Simulation summary

- fluorinated wurtzite ZnO(0001), with 5.6 bridging F per nm², etch step *ZnF + HCl(g) → *ZnF-Cl + H (on 1 F) (HCl splitting its H-Cl bond), at a site with one O that starts bonded to Zn at 1.94, Zn at 2.01, Zn at 2.04 and Zn at 2.05 Å, 1.08 nm² cell: rev-vdW-DF2//r²SCAN+rVV10 (remark: not checked against measurements; other bonds change too; the polar slab has an unscreened field) energy of the same dissociation (from the separated reactants to its lowest product found, which may be bonded otherwise than in the equation) -1.23 eV